{"compound": "reaction Ir(C2H4)2(acac)* → Ir(C2H4)(acac)* + C2H4* on Ir(211) precovered with 7.7 CO per nm²", "system": "1.82 nm² cell, acac: acetylacetonate", "method": "rev-vdW-DF2", "remark": "DFT didn't follow the whole path", "TS Ir···C distance (bond cleavage) [Å]": 2.61, "transition-state imaginary-mode wavenumber with immobile slab atoms, sign dropped [cm^-1]": 194, "net charge on the adsorbate at the saddle point (Bader partitioning) [e]": 0.53, "ΔE_ZPE‡ for the forward reaction [eV]": -0.05}